Task: estimate the r²SCAN result for Hf2ZnN [P63/mmc].
Answer: volume per atom 16 Å^3/atom

Q: What does r²SCAN give for AgPtAsS2 [Cmc21]?
A: The volume per atom is 19 Å^3/atom.

Q: What does r²SCAN+rVV10 give for Ni7GeC32O32 [R3] (no spin)?
A: The volume per atom is 16 Å^3/atom.

Task: estimate the r²SCAN+rVV10 result for (H$_{3}$O)$_{4}$AgHfF$_{12}$ [P$\bar{1}$].
Answer: volume per atom 10 Å^3/atom